According to HISS, Cl on O's site in amorphous Ga-Zn oxide (Ga:Zn = 1:2) (mean over sites) (remark: a learned potential made the glass; not checked against measurements) has an O vacancy filling energy relative to ½Cl2 (q = 0 empty, q = +1 filled, EF at the CBM, negative if exothermic) of -1.59 eV and an O vacancy filling energy relative to ½Cl2 (q = +2 empty, q = +1 filled, EF at the CBM, negative if exothermic) of -3.15 eV. According to HSE06 (relaxed in HSE06), the F_O defect in a-In-Zn-O (In/Zn = 1/5) (O site originally coordinated by four Zn atoms at 1.93, 1.99, 2.04 and 2.07 Å) (remark: a learned potential made the glass; not checked against measurements; one site in one model) has an O vacancy filling energy relative to ½F2 (q = 0 empty, q = +1 filled, EF at the CBM, negative if exothermic) of -5.44 eV and an O vacancy filling energy relative to ½F2 (q = +2 empty, q = +1 filled, EF at the CBM, negative if exothermic) of -4.60 eV.